Calculations on the ordered In₀.₅Al₀.₅S(110) surface (#12) (10.1 Å film) with hybrid DFT (HSE06) yield a calculated energy gap of 0.8 eV.